At the HSE06 on r²SCAN geometries level, an O atom (bonded to 2 In, 1 Ga and 1 Zn; 2.53 Å from the defect) at an O vacancy holding one H (charge +1; as H on metal; the missing O was bonded to 3 In and 1 Ga; nearest metals Ga at 1.9 Å, In at 2.2 Å, In at 2.3 Å, In at 2.7 Å and Zn at 3.0 Å) in amorphous In-Ga-Zn-O (In:Ga:Zn = 3:1:2) (remark: such values missed their lab check; a learned potential made the glass) shows a ¹⁷O quadrupole coupling constant (C_Q) of 4.40 MHz.
At the r²SCAN with half a core hole level, an O atom (neighbours Zn at 1.90 Å (which has 4 O), Zn at 1.97 Å (4 O), Zn at 2.01 Å (4 O), In at 2.07 Å (5 O); 2.3 Å from the defect) at an O vacancy (charge +2; the missing O was bonded to 2 In and 2 Zn; nearest metals In at 2.2 Å, Zn at 2.3 Å, Zn at 2.5 Å, In at 2.7 Å and Zn at 2.9 Å) in non-crystalline In-Zn oxide of metal composition In:Zn = 1:1 (broadening of 1 eV, energy axis shifted so the ZnO peak matches experiment) (remark: such values missed their lab check; a learned potential made the glass; includes a lasting rearrangement of the glass) shows an onset energy of the oxygen K-edge NEXAFS spectrum at the 0.25 Mb level of 531.76 eV, a center of gravity of the O K-edge absorption from 528 to 548 eV of 539.03 eV, an energy position of peak 1 of 4 in the O K-edge X-ray absorption near-edge structure of 534.7 eV, an O K-edge NEXAFS peak energy (2nd peak out of 4) of 536.5 eV, an O K-edge XANES peak position (peak 3 of 4) of 541.5 eV and an energy of the 4th of 4 peaks in the oxygen K-edge X-ray absorption spectrum of 546.1 eV.
According to r2SCAN, Ta at the fcc Cu Σ13 (431)[-111] symmetric tilt boundary (segregation site: most open Cu, boundary area per solute atom = 0.98 nm²) (remark: this method missed its lab check) has a ΔE_seg (bulk Cu substitutional reference, negative = exothermic segregation) of -0.81 eV.
According to r2SCAN, interstitial H near the interface of Al2O3 on cation-terminated In0.5Ga0.5As(001) (4.3 Å into the In0.5Ga0.5As from interface 1, the upper cation-terminated (001) face of In0.5Ga0.5As against Al2O3, bonded to 1 As at charge +1, bonded to 1 Ga at charge -1) (remark: one site in one model; one charge is only metastable; the same calculation in HSE06 missed its lab check) has a 0/-1 trap level above the In0.5Ga0.5As valence band edge of 0.20 eV.
According to PBEsol on HSE06 geometries, the O-Si pair (ON–SiN) in beta-Si3N4 (charge -1, spin 1/2, on the N site with 3 Si at a mean 1.74 Å and the N site with 3 Si at a mean 1.74 Å, about C1 symmetry, nucleus: Si with 1 O at 1.66 Å, 2 N at 1.73 to 1.75 Å and 1 Si at 2.17 Å, 3.22 Å from the atom with the most spin) (remark: the isotropic part lacks core polarization) has an isotropic hyperfine interaction with the ²⁹Si nucleus of -32.7 MHz and a ²⁹Si anisotropic hyperfine parameter b (with A∥ = a + 2b) of -3.44 MHz.
At the rev-vdW-DF2 level, the band of the bend of OH bonded to Si (4 modes per cell) at the reacting site after the step O-H* + MoO2Cl2 → O-MoO2Cl* + HCl on (111) face of silicon with one OH grafted onto each outermost silicon atom (A_cell = 1.2 nm²) (remark: not checked against measurements; an idealized termination; the product may have lower forms) shows an IR intensity per cell with the field normal to the surface of 150 km/mol.
According to r2SCAN, a Ga atom (bonded to 4 O; 3.51 Å from the defect) at an O vacancy (charge +2; the missing O was bonded to 1 Ga and 3 Zn; nearest metals Zn at 2.1 Å, Zn at 2.3 Å, Ga at 2.9 Å, Zn at 2.9 Å and Zn at 3.4 Å) in amorphous In-Ga-Zn-O (In:Ga:Zn = 1:1:2) (remark: not checked against measurements; a learned potential made the glass; without the cell's charged background, about 0.2 eV higher per unit of positive charge; with the core hole its sign may differ) has a Ga 1s binding energy shift in the initial-state approximation, relative to the Ga mean in the pristine film of -0.02 eV and an initial-state gallium 1s core-electron binding energy minus that of the same atom without the defect of 0.03 eV.
At the r²SCAN+rVV10 level, 1L CuScP2Se6 (CuInP2S6 prototype) (relaxed from polar initial geometry, dipole pointing upward) (remark: not checked against measurements; another form is lower than the polar one) shows a closest Sc–Se contact around 6-coordinate Sc of 2.67 angstrom, a maximum Sc–Se bond length for Sc with coordination number 6 of 2.78 angstrom and a Cu–Se distance, CN(Cu) = 3 of 2.37 angstrom.
According to r2SCAN, the Si-Ti pair (SiGa–TiGa) in β-Ga2O3 (C2/m, No. 12) (charge +1, at a 4-fold site of Ga and a 6-fold site of Ga, Cs symmetry, local vibrational mode: the highest of 4) (remark: its lab check passed, but had no case like this) has a harmonic vibrational frequency shift on substituting ³⁰Si for the defect's ²⁸Si of -11.9 cm⁻¹.
At the rev-vdW-DF2 level, CH3CH2OH(ads) → CH2CH2OH(ads) + H(ads) on Ru(0001) at a CH2CHCH2 precoverage of 2.9 nm⁻² (lateral cell area: 1.02 nm²) (remark: this method missed its lab check on clean surfaces' barriers; any barrier to entering the layer is left out) shows an apparent activation energy relative to the gas-phase reactant of 0.22 eV.
At the HISS level, the vacancy-F pair (Va_In–F_i) in bixbyite In2O3 (on In bonded to 6 O at 2.19 Å on average, magnetization 1 μB per cell at charge -1 and 0 μB per cell at charge -2) (remark: one charge is never the lowest (negative U); the same atoms are lower as another defect; it has rearranged away from the named sites; this method missed its lab check) shows a trap level Et − Ev (-2/-1) of 1.95 eV and a trap depth Ec − Et (-2/-1) of 1.60 eV.
According to LAK on r²SCAN geometries, a Ga atom (bonded to 4 O; to 5 O without the defect; 3.25 Å from the defect) at an O vacancy (charge 0; the missing O was bonded to 1 In and 3 Ga; nearest metals Ga at 1.6 Å, Ga at 1.7 Å, Ga at 2.3 Å, In at 2.7 Å and Ga at 3.2 Å) in non-crystalline In-Ga oxide of metal composition In:Ga = 1:2 (remark: such values missed their lab check; a learned potential made the glass) has a ⁷¹Ga QCC (C_Q) of -15.2 MHz.
According to RPBE//rev-vdW-DF2, the reaction CH3CH(CH3)OH* → CH3C(CH3)OH* + H* on Rh(111) precovered with 1.9 (EtCp) per nm² (1.57 nm² cell) (remark: it binds differently on the clean surface; the clean surface's cell may differ in width) has a change in transition-state energy from the clean surface, with both energies relative to the gas of -0.18 eV.
According to transition-state theory on r²SCAN+rVV10, the reaction Ge-O + CH3OH → Ge-OCH3 + H-O of one molecule with one Ge-O bond in GeO2 (amorphous) (for one representative 1.76 Å Ge–O bond, attacked Ge coordinated by 4 O, leaving O by 2 Ge, Ge–O–Ge angle 126°) (remark: not checked against measurements; a learned potential made the glass; may be several orders of magnitude too high; the attacked bond doesn't fully break; no tunnelling or back reaction) has a lg k at 25 °C (rate constant k in s⁻¹, reactant molecule already beside the bond) of -10.8 and a log₁₀ of the pseudo-first-order rate constant per bond in s⁻¹, in equilibrium with gas at 1 bar and 25 °C of -10.8.
At the ωB97M-V//ωB97X-D3(BJ) level, gaseous Ir(SiH3)2Cl3 (remark: a species has a lower, rearranged form) shows a ground-state spin multiplicity of 1.
According to RPBE at r²SCAN's lattice, Be on Ga's site next to Sn on Ga's site in zinc-blende GaAs (F-43m) (charge 0, Cs symmetry, local vibrational mode: the 3rd highest of 3) has an ω_harm (64-site cell, 1 k-point) of 475 cm⁻¹.
At the r2SCAN level, the Lu-Ta pair (LuHf–TaHf) in monoclinic HfO2 (charge state 0) shows a Q_O (Bader, single atom at r = 3.0 Å from the defect centre) of -1.36 e, a Q_Hf (Bader, single atom at r = 3.1 Å from the defect centre) of 2.65 e, a Q_O (Bader, single atom at r = 3.3 Å from the defect centre) of -1.37 e, a Q_O (Bader, single atom at r = 3.7 Å from the defect centre) of -1.34 e, a Q_O (Bader, single atom at r = 3.8 Å from the defect centre) of -1.36 e and a Q_O (Bader, single atom at r = 4.0 Å from the defect centre) of -1.33 e.
According to r2SCAN, an ordered alloy with Se on 1 of 16 Ge sites in Ge (Fd-3m) (neutral Ge15Se cell of symmetry F-43m, in shear on (111) along [11-2], other stresses relaxed) has a volume strain εV under 1.4% applied shear strain of -0.1 %, a volume strain εV under 3.5% applied shear strain of -0.2 %, a volume strain εV under 7% applied shear strain of -0.4 %, a volume strain εV under 10.5% applied shear strain of -0.7 %, a volume strain εV under 14% applied shear strain of -1.1 % and a volume strain εV under 17.5% applied shear strain of -1.7 %.
At the HSE06 level, the Se-substituted N dangling bond (three Al back-bonds) near the Al2O3/Al0.25Ga0.75N(0001) interface (1.3 Å inside Al0.25Ga0.75N from interface 2, Al2O3/Al0.25Ga0.75N on the (000-1) N face) (remark: one site in one model; shallow levels aren't counted; the carrier is trapped on other atoms nearby) shows a stable charge state at the VBM of Al0.25Ga0.75N of 1 e and a q (EF at Al0.25Ga0.75N CBM) of 0.00 e.
According to RPBE on r²SCAN geometries, Hf dissolved in WN (Pm-3m, No. 221) (rich limits from the elemental reference phases or the onset of spontaneous vacancy formation, neglecting secondary compound phases) (remark: not checked against measurements; this route is in doubt) has an equilibrium activation energy for diffusion by the interstitial mechanism, relative to its most stable site (W-rich limit) of 6.04 eV and an equilibrium activation energy for diffusion by the interstitial mechanism, relative to its most stable site (N-rich limit) of 6.44 eV.
At the HSE06 level, As-for-Ga substitution near the interface of Al2O3 with As-terminated GaAs(001) (GaAs side of interface 2, 2.5 Å in, lower (001) face of GaAs with As termination against Al2O3, 4 As first neighbours) (remark: one site in one model; a metastable level; this method missed its lab check; includes rebonding) shows a vertical trap level above EV of GaAs, charge state +1 → 0 of 0.67 eV, a Franck-Condon shift in the final state of the +1 → 0 charge transition of 0.55 eV and a ΔQ (+1/0) of 11.4 amu^½ Å.
At the HISS level, a germanium dangling bond with three silicon neighbors near the interface between SiO2 and relaxed Si0.75Ge0.25(001) (0.5 Å into the Si0.75Ge0.25 from interface 2, total charge 0, reaction: Ge• + HF → Ge-F + H) (remark: one path at one site in one model; the released atom ends up bonded, not free; the products have a lower arrangement; not checked against measurements) shows a barrier height for the reverse reaction of 1.47 eV and a reaction energy of -0.01 eV.
According to PBEsol, the band of the bend of CH bonded to two C (the 6th highest in wavenumber of 6 such; 2 modes per cell) at the reacting site after the step RuCp2 → Ru(C5H5)* + C5H5* on bare Al(111) (1.1 nm² cell) (remark: such values missed their lab check in r2SCAN+rVV10; the product may have lower forms) has an intensity-weighted ⟨ν̃_harm⟩ of 730 cm⁻¹.
According to r2SCAN, an O vacancy with one H 2.8 Å away (charge 0; as H on metal; the missing O was bonded to 1 In, 1 Ga and 2 Zn; the metals nearest to the vacant site are Ga at 2.0 Å, In at 2.0 Å, Zn at 2.2 Å, Zn at 2.5 Å and In at 3.6 Å) in amorphous In-Ga-Zn-O (In:Ga:Zn = 3:2:1) (remark: not checked against measurements; a learned potential made the glass; it may ionize in a larger cell; this form is never the stable one in HSE06) has a square root of the second central moment of the full EPR spectrum due to In, Ga and H hyperfine interactions of 212.1 mT, an overall ESR hyperfine broadening from In, Ga and H nuclei (standard deviation σ, single dominant nucleus excluded) of 34.1 mT and a spin participation ratio (as a fraction of a cell of about 170 atoms) of 0.064.